DFT results

At the PBEsol level, Ge substituting for Ni (next to 4 Mn, 4 Ni and 4 Pt) in Mn2FePt3Ni6 in P4/mmm (1 in 24) shows an electronic DOS in a window of about ±0.4 eV centered on the Fermi energy of 0.856 states/eV per atom, a spin polarization around the Fermi energy of -8.45 % and a maximum local spin moment of 3.402 μB.
At the r2SCAN+rVV10 level, MnCoPd3Ni3 in P4mm, No. 99 (remark: doubtful: the cell isn't fully relaxed) shows an electronic DOS in a window of about ±0.4 eV centered on the Fermi energy of 0.678 states/eV per atom, a spin polarization around the Fermi energy of -53.84 % and a maximum local spin moment of 3.847 μB.
At the r2SCAN+rVV10 level, a hafnium-for-titanium substitution in NiAs-type TiSe (on 1 of 18 sublattice sites) shows an electronic DOS in a window of about ±0.4 eV centered on the Fermi energy of 0.624 states/eV per atom.
According to r2SCAN, an aluminum-for-cobalt substitution (5-fold site) in YCo2Ge2 in Cmme, No. 67 (on 1 of 12 sublattice sites) has an electronic DOS in a window of about ±0.4 eV centered on the Fermi energy of 0.603 states/eV per atom.
At the HSE03 level, a neutral nickel-on-platinum antisite (site 2 of 4) in TiPt4Ni3Si8 in Pm, No. 6 (calculated in a cell of 32 atoms) shows an electronic DOS in a window of about ±0.4 eV centered on the Fermi energy of 0.319 states/eV per atom.
At the PBEsol level, a neutral interstitial boron atom in Y5Pd4Ga in P4/mmm, No. 123 (calculated in a cell of 40 atoms) shows an electronic DOS in a window of about ±0.4 eV centered on the Fermi energy of 0.611 states/eV per atom.
According to r2SCAN, a neutral antimony-on-thallium antisite in TlInSb4 in P6/mmm, No. 191 (calculated in a cell of 36 atoms) has an electronic DOS in a window of about ±0.4 eV centered on the Fermi energy of 0.478 states/eV per atom.
According to PBEsol, a neutral titanium vacancy defect (site 4 of 5) in Ti12AgZn3 in P4/mmm, No. 123 (calculated in a cell of 32 atoms) has an electronic DOS in a window of about ±0.4 eV centered on the Fermi energy of 1.355 states/eV per atom.
According to r2SCAN, an antimony-for-niobium substitution (next to 1 C and 5 N) in Ti5Nb3C2N6 in Pm, No. 6 (on 1 of 6 sublattice sites) has an electronic DOS in a window of about ±0.4 eV centered on the Fermi energy of 0.389 states/eV per atom.
At the PBEsol level, a neutral calcium interstitial in Ca2TiRh4As3 in P-4m2, No. 115 (calculated in a cell of 30 atoms) shows an electronic DOS in a window of about ±0.4 eV centered on the Fermi energy of 0.554 states/eV per atom.
According to HSE12, Ge substituting for As (next to 1 Al and 3 Ga) in Ga2Al2N3As in P1 (1 in 4) has an electronic DOS in a window of about ±0.4 eV centered on the Fermi energy of 0.032 states/eV per atom.
At the SOGGA11 level, an aluminum-for-copper substitution in La2CuO4 in Cmce, No. 64 (on 1 of 4 sublattice sites) shows an electronic DOS in a window of about ±0.4 eV centered on the Fermi energy of 0.100 states/eV per atom.
At the r2SCAN+rVV10 level, MnFe3Ni8 in F222, No. 22 shows an electronic DOS in a window of about ±0.4 eV centered on the Fermi energy of 0.680 states/eV per atom, a spin polarization around the Fermi energy of -57.23 % and a maximum local spin moment of 3.558 μB.
At the r2SCAN level, ScNi4Cu in F-43m, No. 216 shows an electronic DOS in a window of about ±0.4 eV centered on the Fermi energy of 0.912 states/eV per atom.
At the PBEsol level, a neutral hafnium vacancy defect in HfNi4Al3 in P4/mmm, No. 123 (calculated in a cell of 32 atoms) shows an electronic DOS in a window of about ±0.4 eV centered on the Fermi energy of 0.579 states/eV per atom.
According to vdW-DF2, a lithium-for-silver substitution in AgCu7 in Fmmm, No. 69 (on 1 of 4 sublattice sites) has an electronic DOS in a window of about ±0.4 eV centered on the Fermi energy of 0.311 states/eV per atom.